We ran r2SCAN+SOC on the (001) surface plane of SrGa2Al (Pnma, No. 62) (11.4 Å thick) and found that its work function φ is 3.49 eV.

When neutral Al_As (next to 2 Al and 2 Ga) in ordered Ga0.75Al0.25As (Pmm2, No. 25) (32-atom cell, μ_i = μ_i(pure element)) is calculated with rVV10 (remark: doubtful: it includes the strain energy of another functional's geometry), the formation energy E_f is 2.82 eV.

We ran MACE-MPA-0 (machine-learned potential) on RhAu8 (I4/mmm, No. 139) and found that its mean atomic volume is 17.6 Å³ per atom.

When neutral F_i in AlSeO4F (P-1, No. 2) (28-site supercell) is calculated with HSE06 hybrid DFT, the largest atomic shift in the host crystal is 0.635 angstrom.

When Pb_Sn (4-fold site) in Ca2Rh4GaSn3 (C222, No. 21) (1-in-9 replacement) is calculated with rMS-RPBEl (remark: doubtful: it includes the strain energy of another functional's geometry), the substitutional energy is 1.02 eV.

When the (010) surface plane of MgSc5N6 (C2/m, No. 12) (14.2 Å thick) is calculated with DFT (PBEsol), the density of states N(E) averaged over approximately E_F ± 0.2 eV is 0.384 states/eV per atom.

We ran r2SCAN meta-GGA on ZrCrTa2C4 (C2/m, No. 12) and found that its total magnetic moment per atom is 0.30 Bohr magnetons per atom.

When the (001) surface plane of Y2GaTe (Cmcm, No. 63) (10.3 Å thick) is calculated with r2SCAN meta-GGA, the theoretical energy gap is 0.00 eV.